Calculations on the reaction HfCl4 → HfCl4 (which only trades Cl with the surface, and is left with no bond to it) on Cu(100) + ½ ML Cl (4-fold hollow, c(2×2)) (slab cell with a surface area of 1.01 nm²) with r²SCAN+rVV10 yield a d_TS(Hf–Cl) of the bond cleaved in the reaction of 2.51 angstrom, a lower bound on the imaginary frequency of the transition state of 21 cm-1 and a ZPE contribution to the energy of the transition state measured from the separated reactants of 0.02 eV.

Calculations on the reaction Cl* + Hf(NEtMe)4 → NEtMe* + HfCl(NEtMe)3 (Hf(NEtMe)4 = tetrakis(ethylmethylamido)hafnium) on β-Si3N4(0001) surface with 6.0 Cl atoms and 6.0 NH groups per nm² (slab cell with a surface area of 1.50 nm²) with r²SCAN+rVV10 yield a d_TS(Hf–Cl) of the bond formed in the reaction of 2.68 angstrom, a d_TS(N–Si) of the bond formed in the reaction of 2.41 angstrom, a d_TS(Cl–Si) of the bond cleaved in the reaction of 2.34 angstrom, a d_TS(Hf–N) of the bond cleaved in the reaction of 2.30 angstrom, a lower bound on the imaginary frequency of the transition state of 91 cm-1 and a ZPE contribution to the energy of the transition state measured from the separated reactants of 0.13 eV.